First-principles data

DFT (r2SCAN) gives Ca2LaRuO6 [Pc] a Ru–O nearest-neighbor distance of 1.95 angstrom, a Ca–O nearest-neighbor distance of 2.25 angstrom and a La–O nearest-neighbor distance of 2.38 angstrom.
DFT (r2SCAN) gives BaF6Zr [P21/c] a Zr–F nearest-neighbor distance of 2.00 angstrom and a Ba–F nearest-neighbor distance of 2.66 angstrom.